Calculated properties

formula, space group, case, theory, remark, surface energy [J/m2]
HgZn3Se4, P3m1, "(11-20) surface, 10.1 Å film", optB88-vdW, doubtful: it includes the strain energy of another functional's geometry, 0.38
La₂GeS₅(100), "Pbam, orthorhombic", 3.9 Å slab, SevenNet-l3i5 (machine-learned potential), -, 0.54
MgVN₂(10-10), "R-3m, rhombohedral", 4.2 Å slab, HSE06 hybrid DFT, doubtful: it includes the strain energy of another functional's geometry, 3.09
CaAg₂Sn(100), "Pmmn, orthorhombic", 12.2 Å slab, HSE06 hybrid DFT, doubtful: it includes the strain energy of another functional's geometry, 0.69
LaRuPdSi₂(100), "I-4m2, tetragonal", 12.3 Å slab, DFT (PBEsol), -, 1.75
Au₆Ag₂Zn₃(001), "C2/m, monoclinic", 10.3 Å slab, rVV10+SOC, -, 1.24
Ta₂NiGe(010), "P2₁/m, monoclinic", 7.2 Å slab, HISS+SOC, doubtful: it includes the strain energy of another functional's geometry, 2.86
CaMgIn(10-10), "P-62m, hexagonal", 20.7 Å slab, vdW-DF2, doubtful: it includes the strain energy of another functional's geometry, 0.80